Calculated properties

We ran rev-vdW-DF2 on H2(ads) → 2 H(ads) on Mo(110) with 10.7 preadsorbed O atoms per nm² (1.12 nm² cell) (remark: not checked against measurements; the layer rearranges into a lower form than its reference; the layer has a lower arrangement that the search missed) and found that its reaction energy at infinite separation of the adsorbed species is -0.70 eV. When an I atom (in HfI3; bonded to Hf; accepting an H bond from N; one of 3 alike) of the adsorbed product of the step N-H* + HfI4 → N-HfI3* + HI on β-Si3N4(0001) surface with 6.0 NH2 and 6.0 NH groups per nm² (coverage 0.67 per nm²) is calculated with r2SCAN+rVV10 (remark: the product may have lower forms), the I–Hf bond length is 2.90 Å, the H-to-acceptor distance in the hydrogen bond received from nitrogen is 2.84 Å and the Δz above the uppermost heavy atom of the adsorbate-free surface is 2.4 Å. When orthorhombic YNiSi (space group #62) (r2SCAN structure, axes b < a < c) is calculated with LAK, the Sharvin conductance per unit area through the (111) plane is 0.546 ×10¹⁵ S/m². When a wurtzite Al0.67Sc0.33N(0001) film sandwiched between two Pt(111) electrodes under short-circuit boundary conditions (8 cation planes thick, ordered alloy with zigzag chains of the rarer cation, fcc Pt strained to fit the film, abrupt single-domain model, with 2/3 N added for each outermost cation at its top interface, polarized away from the top interface, at the interface that the polarization points toward) is calculated with r2SCAN+rVV10 (remark: not checked against measurements; an electrode reconstructed), the vertical distance between the outermost film cations and the electrode's surface plane is 2.41 Å, the out-of-plane buckling of the electrode's atomic layer adjacent to the film is 0.12 Å, the Q_Bader/A of the electrode's nearer half is -5.19 e/nm², the average Bader charge of the film's outermost N atoms is -2.17 e and the height of the film's outermost N atom relative to its last cation plane is -0.42 Å. When the aqueous cleavage of the Si-H bond of SiH(SiH3)2-H (a cluster model of silicon) by F⁻ with NH4⁺ (3 further explicit waters, etchant at 1 mol/L, its parts already together, associative path) is calculated with PBE0-D3(BJ)/SMD//B3LYP-D4 (remark: this method missed its lab check), the Gibbs free energy of association of the separated reactants into the reactant complex at 25 °C is 26.2 kJ mol⁻¹, the Gibbs free energy of the first transition state (Si-F bond formation) relative to the separated reactants at 25 °C is 72.3 kJ mol⁻¹, the ΔG of the adduct intermediate with respect to the separate reactants at 25 °C is 64.6 kJ mol⁻¹, the ΔG(TS2, Si–H cleavage + H transfer) vs. separated reactants at 25 °C is 96.7 kJ mol⁻¹ and the product-complex free energy at 25 °C, referenced to the free reactants is 10.0 kJ mol⁻¹. When Ni migration by the vacancy mechanism in WSi2 (space group I4/mmm) (on W's site, paired with a vacancy of W) is calculated with r²SCAN, the magnetic moment of Ni at the transition state is 0.0 Bohr magnetons, the V_rel (saddle point) is 6.5 Å^3, the shortest Ni–Si separation in the transition-state geometry is 2.29 Å and the shortest Ni–W separation in the transition-state geometry is 2.86 Å. When polar orthorhombic (Pca21) Hf0.5Zr0.5O2 with Lu on 6.25% of the cation sites and compensating vacancies on 1.56% of the O sites ((001) film at +2% biaxial strain, one quasi-random Hf15Zr15Lu2O63 cell) is calculated with r²SCAN (remark: not checked against measurements), the lattice constant a is 5.377 Å, the b lattice parameter is 5.163 Å and the lattice parameter c is 5.044 Å. When interstitially incorporated Cu in amorphous Ti38B25N37 (relaxed from the largest voids, mean over sites) is calculated with r²SCAN (remark: not checked against measurements; a learned potential made the glass; the glass settled further at some sites), the formation energy in the Cu-rich limit (bulk Cu reference) is 0.98 eV. When gaseous HfC10H27N3Si, the monomer of Hf2(C6H15NSi)2(NMe2)4 (C6H15NSi has SMILES CC(C)(C)[Si](C)(C)[N-2]) (from the crystal with space group P21/c, 2 formula units per primitive cell) is calculated with rev-vdW-DF2, the dipole moment is 5.32 D. When the mean line of the regular O atoms inside the amorphous SiO2 in a stack of SiO2/Si(001) (model 4) is calculated with HSE06 ΔSCF (remark: one small model of the interface), the O 1s core-electron binding energy (CEBE) from the Si VBM, anchored to one measured line is 532.27 eV. We ran r²SCAN on an O atom (bonded to 1 In, 1 Ga and 2 Zn; 3.37 Å from the defect) at interstitial H (charge -1; as a hydroxyl; nearest metals Ga at 2.3 Å, Zn at 2.5 Å, In at 2.7 Å, In at 2.8 Å and Zn at 2.8 Å) in amorphous In-Ga-Zn oxide (In:Ga:Zn = 2:1:1) (remark: not checked against measurements; a learned potential made the glass; it may ionize in a larger cell; metals trap two of the electrons, and in HSE06 such forms are almost never as stable as charge +1; includes a lasting rearrangement of the glass; without the cell's charged background, about 0.2 eV higher per unit of positive charge; with the core hole its sign may differ) and found that its initial-state O 1s binding energy relative to the average for oxygen in the defect-free film is -0.05 eV and its O 1s BE shift (initial state only, same atom, defective minus pristine) is 0.13 eV. We ran r2SCAN+rVV10 on an isolated Cu adatom on a pseudomorphic Nb monolayer on Ta(110) (remark: the added element's arrangement is assumed) and found that its shortest distance to an Nb atom at the transition state of the lowest-barrier hop is 2.53 Å, its saddle-point height over the outermost atom of the clean surface, lowest-energy hopping path is 1.99 Å, its Bader charge at the saddle point of the lowest-barrier hop is -0.45 e and its abs(μ_spin) on the adatom (Hirshfeld, easiest-hop saddle) is 0.00 Bohr magnetons. When the Sc_Si defect in orthorhombic Si2ON2 (space group #36) (in the growth that favours it most, with chemical potentials relative to the elements of -3.87 eV for Sc and -1.6 eV for Si) is calculated with r2SCAN with HSE06 band edges + a polaron self-interaction correction (remark: not converged with the cell's size; not checked against measurements), the defect formation energy ΔHD,q (q = 0, EF = EV) is 4.31 eV. When one K atom on free-standing monolayer 1H-MoS2 with Re in place of one Mo is calculated with r2SCAN+rVV10 (remark: not checked against measurements), the penetration barrier through the sheet from the landing site is 10.38 eV. We ran RPBE on B2 RuGa (space group #221) (remark: not checked against measurements) and found that its Sharvin conductance per unit area through the (001) plane is 1.22 ×10¹⁵ S/m², its Sharvin conductance per unit area through the (110) plane is 1.28 ×10¹⁵ S/m², its Sharvin conductance per unit area through the (111) plane is 1.29 ×10¹⁵ S/m² and its ⟨G/A⟩ in the ballistic limit, averaged over all plane normals is 1.27 ×10¹⁵ S/m². When the aqueous cleavage of the Ge-Si bond of Ge(SiH3)(OH)2-SiH3 (a cluster model of SiGe) by F⁻ (2 further explicit waters, etchant at 1 mol/L, associative path) is calculated with r2SCAN-D4/SMD//B3LYP-D4 (remark: this method missed its lab check; the change with temperature is unreliable; ωB97M-V's barriers for Ge and SiGe are far above those from measured etch rates), the log10 of the Eyring rate constant per bond (s⁻¹) at 80 °C and 1 M etchant is -3.8. When zincblende AlN with 4.17% La cation substitution (stress-free, one quasi-random Al46La2N48 cell) is calculated with LDA (remark: not checked against measurements), the energy relative to the wurtzite-type (B4) structure is 50.6 meV per formula unit. When the gas-phase ion-pair formation e⁻ + GaH3(NMe3) → GaH3⁻ + NMe3⁺ + e⁻ is calculated with r2SCAN-D4//ωB97X-D3(BJ) (remark: not checked against measurements), the thermodynamic threshold energy at 0 K is 8.13 eV. We ran LAK on r2SCAN geometries on a Ga atom (bonded to 4 O; 3.86 Å from the defect) at interstitial H (charge -1; as a hydroxyl; nearest metals Ga at 2.4 Å, Zn at 2.5 Å, Zn at 2.5 Å, In at 2.6 Å and In at 3.1 Å) in amorphous InGaZnO4 with a low mass density of 5.24 g cm⁻³ (remark: such values missed their lab check; a learned potential made the glass; metals trap two of the electrons, and in HSE06 such forms are almost never as stable as charge +1; includes a lasting rearrangement of the glass) and found that its ⁷¹Ga QCC (C_Q) is 15.1 MHz. When the gas-phase dissociation ScCl2(OMe)⁻ → ScCl2 + OCH3⁻ is calculated with ωB97M-V//ωB97X-D3(BJ) (remark: not checked against measurements; unsure, as CCSD(T) disagrees), the dissociation energy (T = 0 K) is 4.75 eV. When Si on an outer site of N in free-standing monolayer MoSi2N4 is calculated with r2SCAN+rVV10 + SOC (remark: a shallow level, mostly set by the cell's size; depends on the cell's size; such values missed their lab check), the acceptor ionization energy (-/0) is 0.37 eV, the (-/0) thermodynamic transition level below the conduction band edge is 1.53 eV and the (0/-1) transition level referenced to vacuum is -5.10 eV. When the reactant complex of the gas-phase abstraction Ir(EtCp)(cod) + OH → Ir(cyclo[C(CH2CH2)CHCHCHCH])(cod) + H2O (doublet; cod: 1,5-cyclooctadiene) is calculated with PBE0-D3(BJ)//ωB97X-D3(BJ) (remark: not checked against measurements), the relative enthalpy ΔH at 298 K (isolated reactants taken as zero) is -52.3 kJ mol⁻¹. When a nearest-neighbor Mg_Si–N_O pair in α-quartz SiO2 (charge -1, spin 1, about C1 symmetry, nucleus: Si with 3 O at 1.60 Å and 1 N at 1.76 Å, 1.76 Å from the atom with the most spin) is calculated with r2SCAN on HSE06 geometries, the spin density integrated over the atom's Voronoi cell is 0.015 electrons. We ran HSE on Ge on Zr's site in monoclinic ZrO2 (space group P21/c) (net spin 1 μB at charge -1 and 0 μB at charge -2) (remark: one charge is never the lowest (negative U)) and found that its ΔQ in the one-dimensional configuration coordinate diagram (-1/-2) is 1.86 amu^½ Å and its maximum atomic displacement between charge states -1 and -2 is 0.15 Å. When the reaction Hf(OtBu)4 → C16H35HfO4* + H* (by C-H scission; Hf(OtBu)4 = tetrakis(tert-butoxo)hafnium) at a full inhibitor layer of acetylacetone (enol) (bound by Hacac → C5H7O2* + ½ H2; 2.7 per nm²), less one molecule per cell, on bare W(110) (1.48 nm² cell) is calculated with r2SCAN+rVV10, the Bader net atomic charge of the reacting W at the saddle point is 0.27 e, the Bader net atomic charge of the reacting C at the saddle point is -0.25 e and the Bader net atomic charge of the reacting H at the saddle point is -0.15 e. When an O atom (bonded to 1 In, 2 Ga and 1 Zn at 1.94 to 2.10 Å) in amorphous multicomponent oxide with In, Ga and Zn cations in a mole ratio of 1:3:2 (defect-free, quenched sample 3) is calculated with r²SCAN (remark: such values missed their lab check; a learned potential made the glass), the ¹⁷O C_Q is -1.80 MHz and the quadrupolar asymmetry is 0.77. We ran HSE06 on r2SCAN geometries on an O atom (bonded to 2 In, 1 Ga and 1 Zn; 3.81 Å from the defect) at interstitial H (charge +1; as a hydroxyl; nearest metals In at 2.4 Å, In at 2.6 Å, In at 2.8 Å, In at 2.9 Å and In at 3.4 Å) in amorphous In-Ga-Zn oxide (In:Ga:Zn = 3:1:2) (remark: such values missed their lab check; a learned potential made the glass) and found that its ¹⁷O C_Q is 3.04 MHz. We ran r2SCAN-D4/SMD//B3LYP-D4 on Si–Ge bond cleavage in Si(GeH3)F2-GeH3 (a cluster model of SiGe) by F⁻ in aqueous solution (3 further explicit waters, etchant at 1 mol/L, associative path) (remark: this method missed its lab check; no saddle was found, so a constrained structure stands in for it; in ωB97M-V/SMD it lies below a neighboring minimum, so is no barrier from that side) and found that its ΔG‡ for Si-O bond formation via TS3 measured from the separated reactants at 25 °C is 26.0 kJ mol⁻¹. When Sn(iPr)(NMe2)3 adsorbed on hydroxylated α-Al2O3(0001), with 15.3 bridging OH per nm² (coverage 0.73 per nm², intact) is calculated with RPBE-D3//r2SCAN+rVV10 (remark: not checked against measurements), the adsorption energy, negative when adsorption is favourable is -1.16 eV. When the product complex of the gas-phase ligand exchange Rh(C2H4)2(acac) + Al(CH3)3 → Rh(C2H4)2(CH3) + Al(acac)(CH3)2 (singlet; acac: acetylacetonate) is calculated with ωB97X-D3(BJ), the entropy minus the summed entropies of the isolated reactants, all at 1 bar and 298 K is -189.6 J/(mol K), the Rh–Al bond length (additional bond between the reactants) is 2.73 Å, the MBO of the extra Rh–Al bond between the two reactants is 0.15, the Rh–C bond length (additional bond between the reactants) is 2.55 Å, the MBO of the extra Rh–C bond between the two reactants is 0.21 and the Σq_Hirshfeld (atoms of reactant 1) is 0.07 e. When the splitting of adsorbed Ta(NH2)F4 into adsorbed Ta(NH)F4 and one hydrogen adatom on the nitrogen-terminated (10-11) plane of epsilon-phase TaN is calculated with harmonic transition-state theory on rev-vdW-DF2 (remark: this method missed its lab check on barriers), the log10(k1/s⁻¹), forward step, T = 200 °C is 0.3, the log10(k1/s⁻¹), forward step, T = 300 °C is 2.5, the log10(k1/s⁻¹), forward step, T = 400 °C is 4.0 and the log10(k_rev/s⁻¹) at 300 °C, per site at unit coverages is -6.5. When the gas-phase ion-pair formation e⁻ + Ru(EtCp)Me(CO) → Ru(EtCp)Me⁻ + CO⁺ + e⁻ is calculated with B2GP-PLYP-D3(BJ)//ωB97X-D3(BJ) (remark: not checked against measurements; a ground state's spin is unsure), the thermodynamic threshold energy at 0 K is 15.84 eV.